Calculated properties

HSE06 hybrid DFT predicts that a Si dangling bond (backed by three Si, a centre of the Pb family) with added O near the interface of SiO2 on Si(001), model 3 (0.9 Å from interface 1 on the Si side) (remark: one site in one model; one charge is only metastable; a lower structure may be missing; the passivant also bonds to other atoms; includes a wider rearrangement of the stack; its rebonding leaves an atom further out short of a bond; this method missed its lab check) has a Fermi energy relative to the Si VBM at which charge states 0 and -1 are equally stable of 1.14 eV.

HSE06 hybrid DFT predicts that nitrogen substituting for silicon with added hydrogen close to the interface between HfO2 and Si(001) (8.2 Å into the silicon from its lower (001) interface with HfO2 (interface 2)) (remark: one site in one model; one charge is only metastable; the passivant doesn't stay bonded at the defect; this method missed its lab check) has a Fermi energy relative to the Si VBM at which charge states +1 and 0 are equally stable of -0.26 eV.

r2SCAN meta-GGA gives an O vacancy with added 2 F near the interface of HfO2/SiO2 on Si(001) (model 2) (depth 0.0 Å in the Si, upper (001) face against SiO2, interface 1) (remark: one site in one model; a metastable level in HSE06; the same calculation in HSE06 missed its lab check) a Fermi energy relative to the Si VBM at which charge states +2 and +1 are equally stable of 0.11 eV.

HSE06 hybrid DFT gives a Si vacancy near the interface of Si2N2O on Si(001) (5.0 Å into the Si from interface 2, at a site bonded to 4 Si) (remark: one site in one model; a nearby site is lower; a lower state of another sort isn't counted; this method missed its lab check) a Fermi energy relative to the Si VBM at which charge states 0 and -1 are equally stable of 0.92 eV, a CTL (0/-1) depth below the Si CBM of 0.20 eV, an E_t − E_v (0/-1), a-Si2N2O of 2.72 eV and a thermodynamic transition level (0/-1), energy below the conduction band minimum of amorphous Si2N2O of 2.29 eV.

HISS predicts that a vacant Si site near the boundary between Si4O5N2 and a Si(001) substrate (1.0 Å from interface 1 on the Si side) (remark: one site in one model; one charge is only metastable; a nearby site is lower; a lower state of another sort isn't counted; the same calculation in HSE06 missed its lab check) has a Fermi energy relative to the Si VBM at which charge states 0 and -1 are equally stable of 1.56 eV and a Fermi energy relative to the Si VBM at which charge states -1 and -2 are equally stable of 1.92 eV.

r2SCAN meta-GGA gives interstitial O near the interfaces of Hf0.5Zr0.5O2 over SiO2 on Si(001) (0.6 Å from interface 1 into the Si, upper Si(001)–SiO2 interface, q = 0: bonded to 2 Si, q = -2: bonded to 2 Si) (remark: one site in one model; one charge is only metastable; its rebonding leaves an atom further out short of a bond; the defect moves or rebonds away from this site; not converged with the cell's size; its depth differs with its charge; the same calculation in HSE06 missed its lab check) a Fermi energy relative to the Si VBM at which charge states 0 and -1 are equally stable of 1.28 eV and a Fermi energy relative to the Si VBM at which charge states 0 and -2 are equally stable of 0.98 eV.

r2SCAN meta-GGA gives interstitial H near the interfaces of ZrO2 over SiO2 on Si(001) (interface 2, first SiO2/ZrO2 contact, site 2.1 Å inside a-SiO2, coordinated by 1 O at q = +1, by 1 Zr at q = -1) (remark: one site in one model; the same calculation in HSE06 missed its lab check) a Fermi energy relative to the Si VBM at which charge states +1 and -1 are equally stable of 0.04 eV.

HSE06 hybrid DFT predicts that Cu on Si's site near the interface of pseudomorphic Si0.75Ge0.25 on Si(001) (2.0 Å into the Si from interface 1, at a site bonded to 4 Si) (remark: one site in one model; one charge is only metastable) has a Fermi energy relative to the Si VBM at which charge states -2 and -3 are equally stable of 1.34 eV and a CTL (-2/-3) depth below the Si CBM of -0.21 eV.

HSE06 hybrid DFT predicts that an N vacancy with added F near the Si3N4/Si(001) interface (0.3 Å into the a-Si3N4 from interface 1) (remark: one site in one model; the defect moves or rebonds away from this site; includes a wider rearrangement of the stack; this method missed its lab check) has a Fermi energy relative to the Si VBM at which charge states +2 and +1 are equally stable of 0.37 eV.

TASK gives interstitial hydrogen near the interface between Al2O3 and Si(001) (0.2 Å into the amorphous Al2O3 from interface 1, the upper (001) face of Si against Al2O3, bonded to 1 O at charge +1, bonded to 1 Si at charge -1) (remark: one site in one model; includes a wider rearrangement of the stack; not converged with the cell's size; its depth differs with its charge; the same calculation in HSE06 missed its lab check) a Fermi energy relative to the Si VBM at which charge states +1 and -1 are equally stable of 0.36 eV.